When the reaction O-[C3H9Si]* + MoO2Cl2 → O-MoOCl2(O[C3H9Si])* at a full inhibitor layer of (dimethylamino)trimethylsilane (bound by SiMe3(NMe2) + H* → SiC3H9* + C2H7N; 3.1 per nm²), less one molecule per cell, on monoclinic HfO2(-111) hydroxylated to 2.3 OH/nm² at terminal sites and 2.3 OH/nm² at bridging sites (1.31 nm² supercell, gas pressure 10 Pa) is calculated with transition-state theory on HSE06-D3(BJ)//r2SCAN+rVV10 (remark: not checked against measurements; a higher saddle may lie on the way; the product can fall back, so it assumes a further step that takes 1 s; the reference layer relaxed to a lower form; with estimated vibrations), the log10 of the net rate per site in s⁻¹ at 250 °C, ignoring competing reactions is -0.5, the log10 of the net rate per site in s⁻¹ at 400 °C, ignoring competing reactions is -0.4 and the log10 of the net rate per site in s⁻¹ at 550 °C, ignoring competing reactions is -1.3.
We ran transition-state theory on optB88-vdW//r2SCAN+rVV10 on the reaction [C8H17O3P]H* + HfCl4 → [C8H17O3P]HfCl3* + HCl at a full inhibitor layer of octylphosphonic acid (bound by OctPO3H2 + OH* → PC8H18O3* + H2O; 4.1 per nm²) on amorphous SiO2 with 4.1 OH per nm² (1.45 nm² cell, gas at 10 Pa) (remark: not checked against measurements; a higher saddle may lie on the way; from a constrained structure, not a true saddle; one patch of a glass that a learned potential made; the slab has a lower form; the top may be a constrained point on the way into the layer; with estimated vibrations) and found that its Arrhenius parameter Ea for the rate constant from the adsorbed state at 250 °C is 0.56 eV, its log10 of the first-order rate constant for reaction of the adsorbed species, in s⁻¹, at 250 °C is 6.7 and its log10 of the reactive sticking probability at 250 °C is -4.8.
We ran transition-state theory on optB88-vdW//r2SCAN+rVV10 on tris(acetylacetonato)iridium adsorbed on clean TiN(100) (1.78 nm² supercell, gas pressure 10 Pa) (remark: not checked against measurements; the adsorbed molecule has a nearly broken bond) and found that its log10 of the equilibrium fractional coverage by the intact molecule at 250 °C, ignoring reactions is 0.0.
We ran r2SCAN+rVV10 on a full inhibitor layer of aniline (bound by aniline → C6H6N* + ½ H2) on bare cubic-phase TaN(100) with a distortion (A = 1.54 nm², θ = 3.9 molecules nm⁻²) (remark: its electronic state is in doubt) and found that its maximum pinhole diameter after loss of the most weakly bound molecule is 2.9 Å, its vdW surface coverage fraction is 0.91, its diameter of the largest opening between the molecules is 1.7 Å and its average height of each molecule's highest atom above the surface is 5.5 Å.
We ran transition-state theory on rev-vdW-DF2//r2SCAN+rVV10 on the reaction HfCpCl3 → C5H4Cl3Hf* + H* (by C-H scission; HfCpCl3 = trichloro(cyclopentadienyl)hafnium) at a full inhibitor layer of butanethiol (bound by BuSH → C4H9S* + ½ H2; 6.1 per nm²) on clean W(110) (1.48 nm² supercell, gas pressure 10 Pa) (remark: not checked against measurements; from a constrained structure, not a true saddle; the inhibitors move aside, over an unknown barrier; with estimated vibrations) and found that its log10 of the first-order rate constant for reaction of the adsorbed species, in s⁻¹, at 250 °C is -39.2.
We ran transition-state theory on rev-vdW-DF2//r2SCAN+rVV10 on RuO4 adsorbed on a full inhibitor layer of 1-octanethiol (bound by OctSH → C8H17S* + ½ H2; 5.7 per nm²), less one molecule per cell, on clean Ru(0001) (1.57 nm² supercell, gas pressure 10 Pa) (remark: not checked against measurements; its electronic state is in doubt; the reference layer relaxed to a lower form; with estimated vibrations) and found that its log10 of the equilibrium fractional coverage by the intact molecule at 250 °C, ignoring reactions is 0.0.
When the reaction Ru(EtCp)(dmpd) → C14H19Ru* + H* (by C-H scission; Ru(EtCp)(dmpd) = (2,4-dimethylpentadienyl)(ethylcyclopentadienyl)ruthenium) at a full inhibitor layer of 3-hexyne (bound by hexyne → C6H9* + ½ H2; 2.7 per nm²), less one molecule per cell, on bare Cu(111) (1.48 nm² cell) is calculated with r2SCAN+rVV10 (remark: an unconfirmed saddle; the inhibitors move aside, over an unknown barrier), the Bader charge of the reacting Cu atom at the transition state is 0.17 e, the Bader charge of the reacting C atom at the transition state is -0.31 e and the Bader charge of the reacting H atom at the transition state is -0.04 e.
We ran transition-state theory on r2SCAN+rVV10 on the reaction N-H* + Mo(PhEt)2 → N-Mo(PhEt)(PhEt·H)* (Mo(PhEt)2 = bis(ethylbenzene)molybdenum) on β-Si3N4(0001) with 6.0 OH and 6.0 NH per nm² (1.50 nm² cell, gas at 10 Pa) (remark: this method missed its lab check on sticking probabilities; a lower path may exist; a structure isn't fully relaxed; its electronic state is in doubt; the slab has a lower form; with estimated vibrations) and found that its log10(ν / s⁻¹) of the reaction out of the adsorbed state at 250 °C is 12.8 and its log10 of the first-order rate constant for reaction of the adsorbed species, in s⁻¹, at 250 °C is -34.0.